First-principles data

With r²SCAN, we obtain for TaNiB (Pnma) a minimum coincidence cell area A_min on GaN(0001) for misfit up to 2% of 114 Å² and an epitaxial strain on GaN(0001) (best simple match) of 5.4 %.